{"formula": "hydroxylated α-cristobalite SiO2(101) (4.9 OH/nm², single silanols)", "case": "etch step (*O)3SiF + PF3(g) → (*O)2SiF2 + *OPF2 (PF3 breaking the Si-O back bond), computational cell spanning 1.63 nm² in the surface plane", "xc": "r2SCAN+rVV10", "remark": "so low a frequency is only rough", "lower bound on the imaginary frequency of the transition state [1/cm]": 172}